[HISS] interstitial hydrogen close to the interface of o-Hf₀.₅Zr₀.₅O₂(100) with amorphous SiO₂, on the a-SiO₂ side, 1.8 Å from interface 1, bonds: 1 O at charge +1, 1 Si at charge -1 (remark: one site in one model; a metastable level in HSE06; the H stays a proton, with its electrons on the stack's own atoms; the same calculation in HSE06 missed its lab check): defect charge transition energy (+1/0) above the valence band edge of orthorhombic Hf₀.₅Zr₀.₅O₂ = 5.74 eV, defect charge transition energy (0/-1) above the valence band edge of orthorhombic Hf₀.₅Zr₀.₅O₂ = 2.97 eV